Computed values

HSE06+D3(BJ) predicts that selenium-site arsenic (As_Se) (next to 1 Ti and 2 Zr) in monoclinic ordered Zr0.5Ti0.5Se2 [P2/m, monoclinic] (1 out of 16) has a density of states within about 0.4 eV of the Fermi level of 0.179 states/eV per atom.

r2SCAN gives rhombohedral ordered Ge0.125Si0.875 [R3m, rhombohedral] a lattice constant a of 3.867 Å and a lattice constant c of 75.76 Å.

SG4 gives orthorhombic Zr3Pt3ZnGa2 [Amm2, orthorhombic] a density of states within about 0.4 eV of the Fermi level of 0.475 states/eV per atom.

HSE06 predicts that the (100) facet of tetragonal Ag2CdGeS4 [I-42m, tetragonal] (t_film = 11.2 Å) has a surface energy of 0.61 J/m².

PBEsol gives the (10-10) surface of Ir2B3 [P63/mmc] (10.7 Å film) a work function of 5.26 eV.

PBEsol gives orthorhombic K3NbO2S2 [Fmm2, orthorhombic] a hole mass (harmonic mean over directions) of 1.837 m_e, a shear modulus (Hill average) of 8.77 GPa, a Young's modulus (Hill average) of 22.30 GPa, a Poisson's ratio (Hill average) of 0.271, a longitudinal speed of sound in a polycrystal of 3.408 km/s and a transverse speed of sound in a polycrystal of 1.911 km/s.

optPBE-vdW predicts that ζ-Ti4N3 has a density of states within about 0.2 eV of the Fermi level of 0.579 states/eV per atom.

HSE06 predicts that orthorhombic TaTiNbMo5 [Fmm2, orthorhombic] has a density of states within about 0.4 eV of the Fermi level of 0.619 states/eV per atom and an energy of mixing from TaNb2Mo5 and TaTi2Mo5 in the I4/mmm structure of -11.40 meV/atom.